Computed values

* a free-standing (110) film of 10 cation layers cut from zinc blende (F-43m) GaN, indexed on a 4.5 × 4.5 × 4.5 Å cell, 2×2 cell, with 6 H2O taken up on each face per 57 Å² cell: r²SCAN+rVV10 (remark: not checked against measurements) mean Bader charge of 3-coordinate oxygen at the surface -1.30 e, average metal–OH bond length of surface μ_1-OH 1.85 Å, ⟨q_Bader⟩ of μ_1-OH at the surface -0.68 e